Calculated properties

## MgZnO2 (space group Pmc21), C on Zn's site, an ordered alloy
DFT-HSE06 results
remark: this charge state isn't settled
C–O nearest-neighbour bond length for charge +2: 1.42 Å
C displacement from the ideal lattice site, charge state +2: 0.03 Å
C–O nearest-neighbour bond length for charge 0: 1.28 Å
C displacement from the ideal lattice site, charge state 0: 1.35 Å

## C (space group Fd-3m), Sn on C's site next to a vacancy of C, charge 0, spin 1, about D3d symmetry
PBEsol on HSE06 geometries results
remark: such values missed their lab check; not corrected for spin contamination
spin-spin contribution to the zero-field splitting D: 780 MHz
magnitude of the transverse zero-field splitting from dipolar spin-spin coupling alone: 0.00 MHz

## gallium mononitride, N antisite on the Ga site (NGa), charge -2, spin 1, about C1 symmetry, nucleus: Ga with 4 N at 1.91 to 1.94 Å, 2.72 Å from the atom with the most spin
DFT-HSE06 results
remark: the state is in doubt; the ground state is unsure; the isotropic part lacks core polarization
⁶⁹Ga isotropic hyperfine coupling: 136 MHz
⁶⁹Ga anisotropic hyperfine parameter b (A∥ = a + 2b): 10.8 MHz

## amorphous Al2O3 between Mo(110) electrodes with 6.2 more O per nm², O atom (bonded to 2 Al at 1.81 to 1.84 Å and 1 Mo at 2.16 Å; 2.7 Å from the defect's centre; 1.9 Å into the amorphous Al2O3 from the electrode's outer plane) at interstitial O (1.1 Å outside the electrode's outer plane) in a stack
LAK ΔSCF on r2SCAN geometries results
remark: atoms' shifts narrowly missed their lab check; one small model of the interface; the stack has a lower, rebuilt form; the shift's zero is unsure by a few tenths of an eV
O 1s CLS vs. the mean BE 3–5.5 Å from the metal in defect-free a-Al2O3: -1.58 eV

## amorphous indium gallium zinc oxide with an atomic ratio of In:Ga:Zn = 3:2:1, O atom (bonded to 1 In and 2 Ga; 2.78 Å from the defect) at an O vacancy holding two H (charge +2; as one H on metal and a hydroxyl; the missing O was bonded to 2 In and 1 Ga; nearest metals In at 2.0 Å, In at 2.1 Å, Ga at 2.8 Å, Ga at 3.0 Å and Ga at 3.4 Å)
HSE06 on r2SCAN geometries results
remark: such values missed their lab check; a learned potential made the glass
¹⁷O quadrupole coupling constant (C_Q): 5.38 MHz

## bare (111)-oriented copper surface, N atom (bonded to 3 C, and to Cu of the surface) of intact adsorbed (3-dimethylaminopropyl)dimethylindium, coverage 1.14 × 10¹⁴ cm⁻²
r2SCAN ΔSCF on r2SCAN+rVV10 geometries results
remark: its lab check passed, but had no case like this; partly dissociated, with a bond stretched by over 18%; at best metastable, as a reacted form is lower
N 1s binding energy (referenced to the Fermi level, calibrated to one measured line): 399.54 eV

## lithium metatantalate (space group R3c, #161), LiNbO3-type, equibiaxial tensile strain in the (11-20) plane, relaxed along the plane normal
DFT-r2SCAN results
elastic strain energy per atom under a biaxial strain of 0.8%: 1.1 meV/atom
elastic strain energy per atom under a biaxial strain of 2%: 7.4 meV/atom
elastic strain energy per atom under a biaxial strain of 4%: 28.3 meV/atom
elastic strain energy per atom under a biaxial strain of 6%: 59.4 meV/atom

## RuO3 adsorbed on the Al/Ru-terminated RuAl(110) surface
rev-vdW-DF2 results
remark: this method missed its lab check on binding energies; some starts fell apart, so it may be short-lived
Gibbs adsorption energy within the harmonic approximation at 200 °C and 10 Pa: -3.97 eV
Gibbs adsorption energy within the harmonic approximation at 300 °C and 10 Pa: -3.69 eV
Gibbs adsorption energy within the harmonic approximation at 400 °C and 10 Pa: -3.41 eV

## amorphous Ga-Zn mixed oxide with a molar Ga-to-Zn ratio of 2:1, O atom (bonded to 2 Ga and 1 Zn; 3.42 Å from the defect) at interstitial H (charge +1; as a hydroxyl; nearest metals Ga at 2.4 Å, Zn at 2.5 Å, Zn at 2.6 Å, Ga at 2.7 Å and Ga at 3.0 Å)
HSE06 on r2SCAN geometries results
remark: such values missed their lab check; a learned potential made the glass; includes a lasting rearrangement of the glass
¹⁷O quadrupole coupling constant (C_Q): 6.22 MHz

## gaseous Co(EtCp)H, name: (ethylcyclopentadienyl)hydridocobalt
G0W0@ωB97X-D3(BJ)//ωB97X-D3(BJ) results
remark: not checked against measurements
binding energy of occupied level 31 counted down from the HOMO, degenerate levels counted once: 22.5 eV
binding energy of occupied level 32 counted down from the HOMO, degenerate levels counted once: 24.7 eV
binding energy of occupied level 33 counted down from the HOMO, degenerate levels counted once: 27.2 eV

## gaseous YMe2(OH), name: hydroxodimethylyttrium
G0W0@ωB97X-D3(BJ)//ωB97X-D3(BJ) results
remark: not checked against measurements
binding energy of occupied level 7 counted down from the HOMO, degenerate levels counted once: 28.9 eV
binding energy of occupied level 8 counted down from the HOMO, degenerate levels counted once: 32.3 eV
binding energy of occupied level 9 counted down from the HOMO, degenerate levels counted once: 32.8 eV

## amorphous SiO2 with a surface OH density of 4.1 nm⁻², reaction (O)2Zr(NMe2)2* + H2O → (O)2Zr(NMe2)(OH)* + HNMe2 (co-reactant's ligand exchange; following O-H* + Zr(NMe2)4 → O-Zr(NMe2)3* + HNMe2 and then O-H* + O-Zr(NMe2)3* → (O)2Zr(NMe2)2* + HNMe2; the grafted Zr is bonded to two O and one OH of the surface), slab area 1.45 nm² per cell
HSE06-D3(BJ)//r2SCAN+rVV10 with a ωB97M-V cluster correction results
remark: not checked against measurements; includes a rearrangement of the surface; one patch of a glass that a learned potential made
energy change on reactant adsorption (adsorbed minus separated): -0.77 eV

## MFM capacitor at 0 V (ferroelectric: Pca21 Hf0.5Zr0.5O2 (111), both electrodes: Pt (111)), 6 cation planes thick, ordered alloy, fcc Pt strained to fit the film, abrupt single-domain model, polarization counted from cubic fluorite, with 1/2 O removed for each outermost cation at its top interface, polarized away from the top interface
TASK on r2SCAN+rVV10 geometries results
remark: not checked against measurements; an electrode reconstructed in the reference capacitor
top-contact Schottky barrier for electrons minus that of the stoichiometric contact: -0.36 eV

## 4H-SiC, Mn on C's site, 4H polytype, quasi-cubic (k) C site, charge +1, 2 unpaired electrons, Mn relaxed off the site, like an interstitial beside a vacancy, no free-carrier scattering, 1e20 defects/cm³, averaged over directions
HSE06 (partly with r2SCAN force constants) + T-matrix and Boltzmann transport results
remark: the same calculation in r2SCAN missed its lab check on dopants that give free carriers; the defect's scattering is probably a little low; leaves out scattering by the defect's spin or reorientation; from a small supercell, whose images affect the defect strongly
300 K lattice thermal conductivity with phonon MFPs boundary-limited to 20 nm: 22.2 W m⁻¹ K⁻¹
300 K lattice thermal conductivity with phonon MFPs boundary-limited to 100 nm: 41.6 W m⁻¹ K⁻¹
300 K lattice thermal conductivity with phonon MFPs boundary-limited to 1000 nm: 68.9 W m⁻¹ K⁻¹

## Pd on 1L 1T-ZrS2 (one adsorbed atom)
DFT-PBEsol results
remark: the same calculation in r2SCAN+rVV10 missed its lab check on metal adatoms
E_ads (vs. isolated atom, negative = bound): -4.313 eV

## vapor-phase ligand metathesis of InF3 with Ga(CH3)3 giving In(CH3)F2 and Ga(CH3)2F
CCSD(T)//ωB97X-D3(BJ) results
remark: not checked against measurements
enthalpy of reaction at 298 K: -94.2 kJ/mol

## β-Ga2O3 (space group C2/m), Al on Ga's site next to Zn on Ga's site, charge 0, spin 1/2, on the Ga site with 4 O at a mean 1.84 Å and the Ga site with 6 O at a mean 2.00 Å, about C1 symmetry
DD-PBE0 on HSE06 geometries results
combined contribution of all aluminum atoms to the net spin magnetisation: -0.01 electrons
combined contribution of all gallium atoms to the net spin magnetisation: -0.02 electrons
combined contribution of all oxygen atoms to the net spin magnetisation: 1.02 electrons
combined contribution of all zinc atoms to the net spin magnetisation: 0.00 electrons

## reaction W(CO)6(g) + chd(g) → W(s) + C6H6(g) + 1/2 CHCCHCHCCH(g) + 3 CO2(g), chd: 1,3-cyclohexadiene
rev-vdW-DF2 results
remark: this method missed its lab check, putting depositions too far uphill
electronic contribution to the reaction energy: -0.08 eV
reaction free energy at 200 °C with each gas at 1 bar: -1.50 eV
reaction free energy at 300 °C with each gas at 1 bar: -1.78 eV
reaction free energy at 400 °C with each gas at 1 bar: -2.07 eV

## bare NiAl(110) surface, ordered monolayer of the alkyne C10H18 (R-C≡CH → RCC* + ½ H2, R = octyl)
rev-vdW-DF2 results
remark: not checked against measurements; a small difference, which magnifies errors
grafting energy per additional molecule between grafting densities of 3.46 and 4.33 nm⁻² (negative = favourable): -2.6 eV

## Cl loss from SiH2Cl2* to give SiH2Cl* and Cl* on the Si-terminated (112) facet of tetragonal-phase WSi2 already carrying 18.5 W adatoms per nm², cell cross-section 1.24 nm^2
r2SCAN+rVV10//rev-vdW-DF2 results
remark: the same calculation in rev-vdW-DF2 missed its lab check on clean surfaces' barriers; the layer is metastable; only an estimate, as no saddle converged; further bonds break past the saddle
energy of the activated complex relative to the reactant in the gas phase: -4.26 eV

## conversion of surface-bound HCHO to surface-bound CH2 and one O adatom on Ir(111) with acac preadsorbed at an areal density of 3.1 nm⁻², 1.61 nm² cell, acac: acetylacetonate
rev-vdW-DF2 results
remark: the layer has a lower arrangement that the search missed; the barrier may be too high, as the path starts above the reactants' lowest state; the search may have missed a lower arrangement of the layer
C-O bond length in the transition state (breaking bond): 2.05 Å
absolute value of the transition-state imaginary frequency, frozen slab: 429 cm-1
net atomic Bader charges summed over the adsorbate in the transition state: -0.80 e
E_ZPE(TS) − E_ZPE(IS): -0.06 eV

## O-deficient, Al-doped monoclinic Hf0.75Zr0.25O2 (P21/c), 6.25% of cation sites holding Al and 1.56% of O sites empty for charge neutrality, cell and ions relaxed to zero stress, single Hf23Zr7Al2O63 SQS cell
r2SCAN+rVV10 results
remark: not checked against measurements
smallest of the three pseudocubic lattice parameters: 5.102 Å
intermediate edge length of the pseudocubic cell: 5.145 Å
largest of the three pseudocubic cell lengths: 5.281 Å

## amorphous HfO2 with 6.7 OH per nm², then modified (added HCl: 0.8 per nm²), recoil ejection of HfCl from the surface, outward normal recoil of the entire HfCl group, E = 20.41 eV (6 Hf-O bonds to the substrate, Hf depth 3.26 Å from the topmost atom), 1.19 nm² lateral cell, 0 K, 1 trajectory, ejected fragment = kicked atoms + ligands carried along − any that split off
r2SCAN molecular dynamics results
remark: may be off, as the trajectory didn't conserve energy well; a learned potential made the glass
perpendicular kinetic energy of the ejecting fragment, t = 13.3 fs: 17.71 eV
perpendicular kinetic energy of the ejecting fragment, t = 25.3 fs: 13.91 eV
perpendicular kinetic energy of the ejecting fragment, t = 41.8 fs: 9.69 eV
perpendicular kinetic energy of the ejecting fragment, t = 59.8 fs: 7.02 eV
perpendicular kinetic energy of the ejecting fragment, t = 79.3 fs: 6.55 eV
perpendicular kinetic energy of the ejecting fragment, t = 101.8 fs: 4.68 eV

## H2* → 2 H* on Si-terminated NiSi2(111) at 13.0 Ni nm⁻² precoverage, cell cross-section 1.15 nm^2
r2SCAN+rVV10//rev-vdW-DF2 results
remark: the same calculation in rev-vdW-DF2 missed its lab check on clean surfaces' barriers
barrier height from the adsorbed reactant to the transition state: 0.47 eV
reverse activation energy relative to the separately adsorbed products: 0.34 eV
energy of the activated complex relative to the reactant in the gas phase: -0.23 eV

## gas-phase ion-pair formation e⁻ + WO2(OtBu)2 → WO2(OtBu)⁻ + OtBu⁺ (rearranged) + e⁻
PBE0-D3(BJ)//ωB97X-D3(BJ) results
remark: not checked against measurements
0 K thermochemical limit for the reaction: 8.74 eV

## amorphous In-Zn oxide (In:Zn = 1:2), In atom (with a share of the trapped electrons; neighbours O at 2.11, 2.16, 2.24 and 2.26 Å; nearest metal In at 2.98 Å; 3.97 Å from the defect) at interstitial H (charge -1; as a hydroxyl; nearest metals Zn at 2.7 Å, In at 2.7 Å, Zn at 2.8 Å, Zn at 3.1 Å and Zn at 3.1 Å)
DFT-r2SCAN results
remark: not checked against measurements; a learned potential made the glass; it may ionize in a larger cell; metals trap two of the electrons, and in HSE06 such forms are almost never as stable as charge +1; includes a lasting rearrangement of the glass; without the cell's charged background, about 0.2 eV higher per unit of positive charge; with the core hole its sign may differ
initial-state In 1s core-level shift (CLS) from the mean In binding energy in the defect-free film: 0.12 eV
In 1s binding energy shift in the initial-state approximation, relative to the same atom without the defect: 0.16 eV

## a free-standing (101) film of 6 cation layers cut from anatase (I41/amd) TiO2, 2×1 cell, bare, doped with 1 Mg for Ti and 1 O vacancy per 39 Å² cell, dopants in the outermost cation layer
r2SCAN+rVV10 results
remark: not checked against measurements
layer-resolved mean bond-vector change on doping, cation layer 1 from the dopant side: 0.37 Å
layer-resolved mean bond-vector change on doping, cation layer 2 from the dopant side: 0.11 Å
layer-resolved mean bond-vector change on doping, cation layer 3 from the dopant side: 0.05 Å
layer-resolved mean bond-vector change on doping, cation layer 4 from the dopant side: 0.02 Å
layer-resolved mean bond-vector change on doping, cation layer 5 from the dopant side: 0.01 Å
layer-resolved mean bond-vector change on doping, cation layer 6 from the dopant side: 0.01 Å

## amorphous In-Ga-Zn oxide (In:Ga:Zn = 5:1:6), Zn atom (bonded to 4 O; to 5 O without the defect; 3.69 Å from the defect) at an O vacancy holding one H (charge +1; as H on metal; the missing O was bonded to 4 Zn; nearest metals Zn at 1.9 Å, Zn at 1.9 Å, Zn at 1.9 Å, Zn at 2.2 Å and Ga at 3.4 Å)
DFT-r2SCAN results
remark: such values missed their lab check; a learned potential made the glass
⁶⁷Zn quadrupole coupling constant (C_Q): -15.0 MHz
asymmetry parameter η of the electric field gradient tensor: 0.74

## otherwise clean Si(001)-2×1, loss peak (mostly the Si-H stretch of SiH bonded to two Si and Sn) in the infrared difference spectrum (after less before, reacting groups only, field normal to the surface, 20 cm-1 line width) of the step H* + H* → H2(g) (at the two atoms of one dimer (Si-H and Sn-H)), 2.4 nm² cell
r2SCAN+rVV10 results
remark: not checked against measurements; the product may have lower forms
magnitude of the negative IR difference peak per cell, as the intensity of one line of equal height: 9.9 km/mol

## bare Cu2O(111) surface, surface O atom (bonded to 2 Cu, and to Si of the adsorbate; 0.3 Å above the adsorbate-free surface's top heavy atom) beside reacted SiH3(NiPr2) (split into C6H16NSi (on Cu and O) and H (on Cu)), coverage 0.81 × 10¹⁴ cm⁻²
r2SCAN+rVV10 results
remark: another termination may be more stable; the surface is metastable, as it has a lower form; includes a rearrangement of the slab; other products may be lower
minimum O–Cu bond length: 1.87 Å
longest O-Cu bond distance: 2.03 Å
substrate–adsorbate bond distance d(O–Si): 1.62 Å

## crystalline Si3Ge (P-4m2) with 1.9×10²⁰ cm⁻³ of In impurities at 0.521% Si-site occupancy, long-range-ordered alloy, q = 0 dopant with periodic images, nearest neighbors 2 Si and 2 Ge, r2SCAN lattice of the undoped host, site point group mm2, no SOC
TASK on r2SCAN geometries results
remark: the same calculation in HSE06 missed its lab check; another form is close in energy, and other methods may prefer it
computed Δ(E_C − E_V) of the pristine host with the same density p of jellium-compensated holes: 0.004 eV
hole optical mass in the jellium-doped pure host at equal carrier density: 0.287 mₑ
unscreened intraband plasma energy ħω_p of the undoped host cell charged with an equal number of holes in jellium: 0.952 eV

## InF3(01-12), ligand transfer F* + BCl3 → Cl* + BFCl2, which hands Cl to a top In atom (originally bonded to 6 F), 1.17 nm² cell
HSE06-D3(BJ)//r2SCAN+rVV10 results
remark: not checked against measurements
energy of the most stable bound state found, relative to the separated reactants: -2.22 eV
energy of the separated products relative to the most strongly bound state found: 1.24 eV